{"formula": "Y₂MgTe₄", "sg": "C2/m, monoclinic", "case": "(010) face, 10.6 Å film", "xc": "r2SCAN meta-GGA", "CBM depth below vacuum [eV]": 3.8}